First-principles data

Within PBEsol+D3(BJ), a sodium dopant on an aluminum site (Na_Al) in purple plague (AuAl2) (space group Fm-3m, cubic) (x_Na = 12.5%) is found to have an electronic DOS in a window of about ±0.4 eV centered on the Fermi energy of 0.329 states/eV per atom.
Within DFT (PBEsol), BaFeTeO6 (space group P312) is found to have a magnetization M of 0.2 μB per atom.
The (111) surface of cubic Mn2Rh6B (space group Fm-3m, cubic) (8.9 Å thick film) was studied in r2SCAN meta-GGA, where its electronic DOS in a window of about ±0.2 eV centered on the Fermi energy equals 0.807 states/eV per atom, its spin polarization ratio near the Fermi energy equals 14.60 % and its largest on-site spin moment equals 4.389 μ_B.
orthorhombic Fe5NiB6 (space group Amm2, orthorhombic) was studied in DFT (PBEsol), where its lattice constant a equals 9.068 Å, its lattice parameter b equals 2.796 Å and its lattice parameter c equals 7.286 Å.
cubic TiC was studied in DFT-LDA, where its electronic DOS in a window of about ±0.4 eV centered on the Fermi energy equals 0.162 states/eV per atom.
The (110) surface of tetragonal Pt3Cu (space group P4/mmm, tetragonal) (5.8 Å thick film) was studied in DFT (PBEsol), where its WF equals 5.5 eV.
The (010) surface of monoclinic Mg2CdHgSe4 (space group Cm, monoclinic) (8.6 Å thick film) was studied in HSE06 hybrid DFT, where its surface energy σ equals 0.3 J/m^2.
Within r2SCAN meta-GGA, the (10-10) surface of hexagonal Ti5Ru (space group P6_3/mmc, hexagonal) (9.4 Å thick film) is found to have a WF of 3.9 eV.
Within r2SCAN meta-GGA, the (11-20) surface of rhombohedral CrIr2Pd (space group R-3m, rhombohedral) (4.0 Å thick film) is found to have a surface energy σ of 2.6 J/m^2.
A neutral tin vacancy (V_Sn) (site 1 of 2) in rhombohedral Sn2Si6C7Ge (space group R3m, rhombohedral) (48 atoms per supercell) was studied in DFT-LDA, where its electronic DOS in a window of about ±0.4 eV centered on the Fermi energy equals 0.164 states/eV per atom.
orthorhombic TiTaMo2 (space group Cmcm, orthorhombic) was studied in DFT-LDA (remark: doubtful: it includes the strain energy of another functional's geometry), where its formation energy from the elements equals -0.1 eV atom⁻¹.
Within DFT (PBEsol), monoclinic BaPdSeS (space group P2_1/m, monoclinic) is found to have a formation energy from the elements of -1.2 eV atom⁻¹.
Neutral interstitial lithium (Li_i) in trigonal CsLiHgF6 (space group P312, trigonal) (27 atoms per supercell) was studied in r2SCAN meta-GGA (remark: doubtful: the cells may differ in a second way, such as a distortion that only some of them made, so their differences needn't come from the stated change), where its electronic DOS in a window of about ±0.4 eV centered on the Fermi energy equals 0.424 states/eV per atom.
Within r2SCAN meta-GGA, orthorhombic Y2CuO4 (space group Cmce, orthorhombic) is found to have an electronic DOS in a window of about ±0.4 eV centered on the Fermi energy of 0.134 states/eV per atom.
Within BEEF-vdW, tetragonal Re2Pd5Cu (space group I4/mmm, tetragonal) (remark: doubtful) is found to have a magnetization M of 0.6 μB per atom.
A (110)-oriented slab of Sr3MgIn2 (~9 Å thick, outermost In replaced by Sn) was studied in r2SCAN meta-GGA, where its WF equals 3.1 eV.